{"compound": "TiNbSiGe", "space_group": "Cm", "system": "Sc substitutional on Ti, 1-in-8 replacement", "method": "DFT-r2SCAN", "remark": "doubtful: it includes the strain energy of another functional's geometry", "substitution energy [eV]": 0.00}